[r²SCAN+rVV10] AuTl2Br4 (P4/mmm, no. 123): distance to the convex hull = 45 meV/atom, E_coh = 2.66 eV/atom, density = 6.53 g/cm³, ΔHf (incl. SOC) = -0.544 eV/atom
[DFT (r2SCAN)] Cu3Ba (R-3m, no. 166): Ba 5p orbital occupancy per atom = 6.0, occupied Ba 5p band center relative to the Fermi level = -14.06 eV, Cu 3d orbital occupancy per atom = 9.8, occupied Cu 3d band center relative to the Fermi level = -2.90 eV
[DFT (r2SCAN)] Ca2GaSn2 (P4/mbm): calculated electronic band gap Eg with SOC included = 0.00 eV
[DFT (r2SCAN)] EuHfRh2 (P4/mmm): hyperbolic spectral bandwidth Δ(ħω) = 0.00 eV, mean ε2 over 800–2500 nm (interband only, no Drude term) = 43